Simulation summary

Calculations on ErCr2Si2 in I4/mmm with DFT (r2SCAN) yield a Fermi-level DOS projected onto Er 5d orbitals (per eV per Er atom) of 0.40, a Fermi-level DOS projected onto Cr 3d orbitals (per eV per Cr atom) of 0.58 and a Fermi-level DOS projected onto Si 3p orbitals (per eV per Si atom) of 0.19. With DFT (r2SCAN), we obtain for MoP in I41md a N(EF) of 0.59 per eV per atom. With DFT (r2SCAN), we obtain for La2AgZn6 in Fm-3m an ε2^inter(3 eV) of 6.2 and an ε2^inter(5 eV) of 7.4. With DFT (r2SCAN), we obtain for La4IrGa3 in Pmm2 an ε2^inter(3 eV) of 12 and an ε2^inter(5 eV) of 7.6.